compound  symmetry  system  method  result
monoclinic Sn<sub>5</sub>Ge<sub>7</sub>  Cm, monoclinic  -  LDA  density of states within about 0.4 eV of the Fermi energy 0.089 states/eV per atom
Ta2Nb2W5  Immm  -  GGA-PBEsol  density of states within about 0.4 eV of the Fermi energy 0.632 states/eV per atom; ΔH<sub>mix</sub> relative to Nb<sub>4</sub>W<sub>5</sub> (I4/mmm) and Ta<sub>4</sub>W<sub>5</sub> (I4/mmm) -0.981 meV/atom
CaMg3La2Pt4  C222  -  SCAN+rVV10  density of states within about 0.4 eV of the Fermi energy 0.494 states/eV per atom; ΔH<sub>mix</sub> relative to Mg<sub>2</sub>LaPt<sub>2</sub> (I4/mmm) and Ca<sub>2</sub>LaPt<sub>2</sub> (I4/mmm) 14.85 meV/atom
LiCo2O4  Fd-3m  neutral O vacancy, 28-atom cell  vdW-DF-cx  density of states within about 0.4 eV of the Fermi energy 0.915 states/eV per atom; spin polarization around the Fermi energy -30.64 %; net spin magnetisation per cell 2.65 Bohr magnetons; largest on-site spin moment 0.482 Bohr magnetons